Computed values

| Crystal | Case | Method | Remark | Quadrupole coupling C_Q of ¹⁷O [MHz] |
|---|---|---|---|---|
| amorphous Ga-Zn-O with Ga:Zn = 1:1 | O atom (bonded to 3 Ga at 1.85 to 1.87 Å), quenched structure 5, no defects | LAK on r2SCAN geometries | such values missed their lab check; a learned potential made the glass | 5.06 |